When Fe2CoNi (P2/m) (+2% uniaxial strain along [010], other dimensions held) is calculated with DFT (PBEsol), the density of electronic states g(E) within roughly 0.2 eV on either side of the Fermi level is 0.988 states/eV per atom, the mean Fermi speed is 2.661 10⁵ m/s, the spin polarization around the Fermi energy is -62.77 %, the maximum site-projected spin moment is 2.544 μ_B, the E_strained − E_unstrained is 4.679 meV atom⁻¹ and the uniaxial stress (tension positive) is 7.043 GPa.
When orthorhombic PdNiGe2 (Pmn21) (-1.6% biaxial strain in the (010) plane) is calculated with optB86b-vdW, the density of electronic states g(E) within roughly 0.2 eV on either side of the Fermi level is 0.279 states/eV per atom, the E_strained − E_unstrained is 3.133 meV atom⁻¹ and the half-trace of the in-plane stress tensor (compression negative) is -2.018 GPa.
We ran PBEsol+D3(BJ) on cubic cerium hexaboride (CeB6) (Pm-3m) (+0.5% uniaxial strain along [111]) (remark: doubtful) and found that its density of electronic states g(E) within roughly 0.2 eV on either side of the Fermi level is 0.689 states/eV per atom and its spin polarization around the Fermi energy is 58.85 %.
When orthorhombic PtPdSi2 (Pmn21) is calculated with LAK, the density of electronic states g(E) within roughly 0.2 eV on either side of the Fermi level is 0.222 states/eV per atom.
When rhombohedral lithium osmate (LiOsO3) (R-3c) (+3% biaxial strain in the (0001) plane) is calculated with DFT (PBEsol), the density of electronic states g(E) within roughly 0.2 eV on either side of the Fermi level is 0.515 states/eV per atom, the E_strained − E_unstrained is 14.77 meV atom⁻¹ and the half-trace of the in-plane stress tensor (compression negative) is 8.057 GPa.
When hexagonal HfNbN2 (P-6m2) (+1.5% biaxial strain in the (0001) plane) is calculated with revPBE, the density of electronic states g(E) within roughly 0.2 eV on either side of the Fermi level is 0.403 states/eV per atom and the mean Fermi speed is 4.321 10⁵ m/s.
When tetragonal LaIrSi3 (I4mm) is calculated with LAK, the density of electronic states g(E) within roughly 0.2 eV on either side of the Fermi level is 0.293 states/eV per atom.
We ran r2SCAN meta-GGA on hexagonal MoVS4 (P-6m2) and found that its density of electronic states g(E) within roughly 0.2 eV on either side of the Fermi level is 0.115 states/eV per atom, its spin polarization around the Fermi energy is -48.05 % and its maximum site-projected spin moment is 0.921 μ_B.
When tetragonal MgAg3 (I4/mmm) is calculated with DFT-LDA, the density of electronic states g(E) within roughly 0.2 eV on either side of the Fermi level is 0.275 states/eV per atom and the mean Fermi speed is 12.80 10⁵ m/s.
We ran DFT (PBE) on trigonal TiTaN2 (P-3m1) and found that its density of electronic states g(E) within roughly 0.2 eV on either side of the Fermi level is 0.569 states/eV per atom, its mean Fermi speed is 3.387 10⁵ m/s, its GH is 198.8 GPa, its VRH Young's modulus is 484.9 GPa, its C11 is 521.6 GPa and its C12 is 132.6 GPa.
We ran DFT (PBE) on ZnAl2CGe (P3m1) and found that its density of electronic states g(E) within roughly 0.2 eV on either side of the Fermi level is 0.428 states/eV per atom.
When rhombohedral AuAl (R-3m) is calculated with AM05, the density of electronic states g(E) within roughly 0.2 eV on either side of the Fermi level is 0.342 states/eV per atom and the mean Fermi speed is 10.27 10⁵ m/s.
We ran DFT-LDA on a 2D sheet of tantalum diselenide (TaSe2) (+3% uniaxial strain along a shortest lattice vector) and found that its density of electronic states g(E) within roughly 0.2 eV on either side of the Fermi level is 0.780 states/eV per atom, its E_strained − E_unstrained is 8.016 meV atom⁻¹ and its uniaxial stress (tension positive) is 2.454 N/m.
We ran DFT (PBEsol) on ilmenite TiFeO3 and found that its density of electronic states g(E) within roughly 0.2 eV on either side of the Fermi level is 0.385 states/eV per atom, its spin polarization around the Fermi energy is -100 % and its maximum site-projected spin moment is 3.350 μ_B. Experiment gives it an ordered moment of 4 μB (for Fe, approximate, neutron diffraction).
When rock-salt SnP (Fm-3m) (+3% uniaxial strain along [001]) is calculated with DFT (PBEsol), the density of electronic states g(E) within roughly 0.2 eV on either side of the Fermi level is 0.324 states/eV per atom, the mean Fermi speed is 13.63 10⁵ m/s, the E_strained − E_unstrained is 8.297 meV atom⁻¹ and the uniaxial stress (tension positive) is 4.265 GPa.
We ran vdW-DF2 on tetragonal PbZn4Se5 (I4/mmm) (at 1.5 GPa) (remark: doubtful) and found that its density of electronic states g(E) within roughly 0.2 eV on either side of the Fermi level is 0.187 states/eV per atom.
We ran AM05 on orthorhombic Fe2IrPd3Ni2 (Pmmm) and found that its density of electronic states g(E) within roughly 0.2 eV on either side of the Fermi level is 0.843 states/eV per atom, its spin polarization around the Fermi energy is -27.94 % and its maximum site-projected spin moment is 3.093 μ_B.
When tetragonal RuCoB2 (I-4m2) is calculated with AM05, the density of electronic states g(E) within roughly 0.2 eV on either side of the Fermi level is 0.504 states/eV per atom.
When PbCdS2 (P4/mmm) (at 1.5 GPa) is calculated with DFT (PBEsol), the density of electronic states g(E) within roughly 0.2 eV on either side of the Fermi level is 0.150 states/eV per atom and the mean Fermi speed is 6.819 10⁵ m/s.
We ran r2SCAN meta-GGA on orthorhombic ordered In0.5Al0.5Sb (Amm2) and found that its density of electronic states g(E) within roughly 0.2 eV on either side of the Fermi level is 0.419 states/eV per atom and its mean Fermi speed is 7.503 10⁵ m/s.
We ran DFT (PBEsol) on RuNi3Ge4 (Pm) (+3.6% uniaxial strain along [001]) and found that its density of electronic states g(E) within roughly 0.2 eV on either side of the Fermi level is 0.289 states/eV per atom, its E_strained − E_unstrained is 8.372 meV atom⁻¹ and its uniaxial stress (tension positive) is 5.594 GPa.
We ran DFT-LDA on trigonal chromium(II) bromide (CrBr2) (P-3m1) (at 3 GPa) and found that its density of electronic states g(E) within roughly 0.2 eV on either side of the Fermi level is 0.970 states/eV per atom, its mean Fermi speed is 2.019 10⁵ m/s, its spin polarization around the Fermi energy is 100 % and its maximum site-projected spin moment is 3.998 μ_B.
When CsCl-type ruthenium monosilicide (Pm-3m) is calculated with PW91 (remark: doubtful), the density of electronic states g(E) within roughly 0.2 eV on either side of the Fermi level is 0.117 states/eV per atom.
We ran revTPSS on rhombohedral VNbCN (R3m) and found that its density of electronic states g(E) within roughly 0.2 eV on either side of the Fermi level is 0.410 states/eV per atom and its mean Fermi speed is 4.750 10⁵ m/s.
We ran LAK on cubic LiZn (Pm-3m) and found that its density of electronic states g(E) within roughly 0.2 eV on either side of the Fermi level is 0.283 states/eV per atom.
We ran DFT (PBEsol) on hexagonal CoPd (P63/mmc) and found that its density of electronic states g(E) within roughly 0.2 eV on either side of the Fermi level is 1.031 states/eV per atom, its mean Fermi speed is 3.287 10⁵ m/s, its spin polarization around the Fermi energy is -73.98 % and its maximum site-projected spin moment is 1.907 μ_B. Measurements on CoPd (phase not stated) find an ordered moment of 1.97 μB (for Co, neutron diffraction).
We ran DFT (PBE) on tetragonal platinum digermanide (PtGe2) (I4/mmm) and found that its density of electronic states g(E) within roughly 0.2 eV on either side of the Fermi level is 0.566 states/eV per atom, its mean Fermi speed is 6.043 10⁵ m/s and its relative energy vs. the Pnnm polymorph is 353.2 meV atom⁻¹.
We ran revPBE on eta-AuSn4 (Ccce) (remark: doubtful) and found that its density of electronic states g(E) within roughly 0.2 eV on either side of the Fermi level is 0.475 states/eV per atom.
We ran PBE+D3(BJ) on hexagonal AuGaSeTe (P-6m2) (at 1 GPa) and found that its density of electronic states g(E) within roughly 0.2 eV on either side of the Fermi level is 0.398 states/eV per atom.
We ran SCAN on rhombohedral WRe (R-3m) (at 16 GPa) and found that its density of electronic states g(E) within roughly 0.2 eV on either side of the Fermi level is 0.742 states/eV per atom.
We ran DFT (PBE) on trigonal PdAgCuSb (P3m1) and found that its density of electronic states g(E) within roughly 0.2 eV on either side of the Fermi level is 0.403 states/eV per atom.
We ran WC on Ca3Pb (Pm-3m) (+1% biaxial strain in the (110) plane) (remark: doubtful: the average over energy may be far from the value at the Fermi level itself, and can even change the other way) and found that its density of electronic states g(E) within roughly 0.2 eV on either side of the Fermi level is 0.750 states/eV per atom and its mean Fermi speed is 1.691 10⁵ m/s.